Computed values

Crystal	Symmetry	Case	Functional	Shortest O-B distance [Å]	Distance of O from the nearest ideal B site [Å]	Length of O's hop [Å]
ZrB2	P6/mmm	O migration by the interstitial mechanism, at the highest saddle for diffusion within the (001) plane, O next to 2 B	DFT-r2SCAN	1.41	1.10	1.18